In experiments on BeS (F-43m), the cohesive energy is 824 kJ/mol (heats of formation). In experiments on BeS (cubic, F-43m), the density is 2.36 g/cm³ (298 K).
Task: estimate the r²SCAN+rVV10 result for wurtzite BeS (P63mc).
Answer: density 2.37 g/cm3 and cohesive energy of the solid 4.71 eV/atom

Task: estimate the r2SCAN result for V36Au12C25 (C2/m).
Answer: density 9.05 g/cm3, E_compound − E_competing phases 9 meV atom⁻¹, cohesive energy of the solid 6.00 eV/atom and electronic density of states at the Fermi level N(EF) 0.57 per eV per atom

Task: estimate the r2SCAN result for W3Al (Fm-3m, cubic).
Answer: density 15.46 g/cm3, cohesive energy of the solid 6.73 eV/atom and electronic density of states at the Fermi level N(EF) 0.793 per eV per atom

Task: estimate the PBEsol result for Pd6SiTe2 (P-62m, hexagonal).
Answer: density 10.20 g/cm3, E_compound − E_competing phases 49 meV atom⁻¹ and electronic density of states at the Fermi level N(EF) 0.32 per eV per atom

Q: What does r2SCAN give for NaLaYAl7C7 (P3m1, trigonal)?
A: The density is 3.87 g/cm3, the E_compound − E_competing phases is 57 meV atom⁻¹, the cohesive energy of the solid is 5.42 eV/atom and the electronic density of states at the Fermi level N(EF) is 0.09 per eV per atom.

Task: estimate the r2SCAN result for NaTa11B4Bi2 (Pmm2, orthorhombic).
Answer: density 13.86 g/cm3, E_compound − E_competing phases 73 meV atom⁻¹, cohesive energy of the solid 6.94 eV/atom and electronic density of states at the Fermi level N(EF) 0.42 per eV per atom

Task: estimate the r²SCAN+rVV10 result for HfSb (P63/mmc, hexagonal).
Answer: density 10.16 g/cm3, cohesive energy of the solid 5.34 eV/atom and electronic density of states at the Fermi level N(EF) 0.526 per eV per atom

Experimentally, ZrAl2 (P63/mmc) has a density of 4.561 g/cm³ (X-ray density).
Task: estimate the r2SCAN result for ZrAl2 (Cmmm, orthorhombic).
Answer: density 4.47 g/cm3, E_compound − E_competing phases 50 meV atom⁻¹ and electronic density of states at the Fermi level N(EF) 0.29 per eV per atom